Computed values

crystal & system & functional & remark & log10 of the rate constant of the reaction from the adsorbed state in s⁻¹ (250 °C) \\
\hline
clean (110) surface of tungsten & reaction [C2H5O]* + HfCl4 → Cl* + [C2H5O]HfCl3 at a full inhibitor layer of (3-aminopropyl)triethoxysilane (bound by APTES → SiC7H18NO2* + C2H5O*; 1.3 per nm²), surface cell area 1.48 nm², p = 10 Pa & transition-state theory on optB88-vdW//r2SCAN+rVV10 & not checked against measurements; the reference layer relaxed to a lower form; with estimated vibrations & 1.9 \\